First-principles data

When SiF on W(110) is calculated with rev-vdW-DF2, the shortest interfacial Si–W bond, adsorbate Si to surface W is 2.46 Å and the length of the F–Si bond in the adsorbed state is 1.61 Å.

When adsorbed SiH4 on the clean (001) face of tetragonal W2N (isostructural with β-Mo2N) (coverage 0.68 per nm², reacted: split into SiH (on W) and 3 × H (on W), 3 Si-H bonds opened) is calculated with RPBE (remark: the surface is metastable, as it has a lower form), the closest bonding distance of adsorbate Si to surface W is 2.53 Å.

When SiBrI2/t-WSi2(112) (Si-terminated) is calculated with rev-vdW-DF2, the shortest interfacial Si–W bond, adsorbate Si to surface W is 2.49 Å, the nearest-neighbor distance from adsorbate Si to surface Si is 2.79 Å, the shortest interfacial I–Si bond, adsorbate I to surface Si is 2.76 Å, the length of the Br–Si bond in the adsorbed state is 2.28 Å and the longest Si-I bond length in the adsorbate is 2.71 Å.